Calculated properties

Q: What does PBE give for rocksalt YN?
A: The energy of formation is -1.70 eV per atom.
In the lab, it shows a formation enthalpy of -301 kJ/mol (298 K).

Q: What does PBEsol give for In2PSb on InSb (ε = +0.1%) with cation-first stacking?
A: The size of the barrier's strain is 5.28 %.

Q: What does r2SCAN give for Lu2Ru2Al (space group Immm)?
A: The net moment is 0.00 μB per atom.

Q: What does r2SCAN give for the (001) surface of AcPdSi3 (space group I4mm)?
A: The surface energy is 1.42 J/m².

Q: What does r2SCAN give for Rh2AlSi (space group P4/mmm)?
A: The volume is 13.1 Å³ per atom.

Q: What does r2SCAN give for K2Sr2Ta3O10 (space group I4/mmm)?
A: The calculated band gap is 0.00 eV.

Task: estimate the r2SCAN result for the (010) surface plane of BaLaNi2N2 (space group Pmn21) (nonmagnetic calculation).
Answer: surface energy 0.43 J/m²

Q: What does r2SCAN give for Li4CaCdO4 (space group P2/m)?
A: The hole self-trapping energy is 0.46 eV and the depth of the self-trapped hole's level is 1.19 eV.

Q: What does r2SCAN+rVV10 give for the (01-11) surface plane of BaAlSiH (space group P3m1) (remark: may be polar)?
A: The surface energy is 1.03 J/m².

Q: What does VASP (PBEsol) give for boron-doped silicon with a doping concentration of 1×10¹⁵ cm⁻³?
A: The binding energy is 40.3 meV, the rms radius is 2.90 nm and the freeze-out temperature is 71.2 K.

Q: What does HSE06 with charged-cell correction give for 10^20.6 cm⁻³ Nb-doped WSe2 from growth at 1100 °C and anion share 0.7?
A: The acceptor level is 0.139 eV.

Q: What does PBE give for BaLaAu2 (space group Fm-3m)?
A: The volume is 29.3 Å³ per atom.